Computed values

According to GGA-PBE, Pt₅Ga₂ (space group C2/m, No. 12) has a formation energy per atom of -0.45 eV/atom.
At the r2SCAN+rVV10 level, CdTcI₂Cl₄ (space group P1̄, No. 2) shows a formation energy per atom of -0.86 eV/atom.
According to optB86b-vdW, monoclinic TmO(OH) has a formation energy per atom of -2.84 eV/atom.
According to r²SCAN, Cs₂NiSb₂ (space group Imma, No. 74) has a formation energy per atom of -0.37 eV/atom.
According to r²SCAN, OsAsSe (space group P2₁/c, No. 14) has a formation energy per atom of -0.30 eV/atom.
According to GGA-PBE, Rb₂WSe₄ (space group C2/m, No. 12) has a formation energy per atom of -0.82 eV/atom.
At the GGA-PBE level, ZrS (space group P4/nmm, No. 129) shows a formation energy per atom of -1.48 eV/atom.
According to r²SCAN, Ti₅Mo₂C₃N₄ (space group R3m, No. 160) has a formation energy per atom of -1.29 eV/atom.
At the r²SCAN level, Re₂C (space group P6₃/mmc, No. 194) shows a formation energy per atom of -0.09 eV/atom.
According to r2SCAN+rVV10, Cs₂RbCaCl₅ (space group Pmc2₁, No. 26) (NSP calculation) has a formation energy per atom of -2.49 eV/atom.
According to HSE, TiO₂ (space group C2, No. 5) has a formation energy per atom of -3.07 eV/atom. When TiO2 (phase not stated) is measured, the formation enthalpy is -939.7 kJ/mol, or -3.246 eV/atom (298.15 K).
According to r2SCAN+rVV10, TaI₄Br (space group P1̄, No. 2) has a formation energy per atom of -0.62 eV/atom.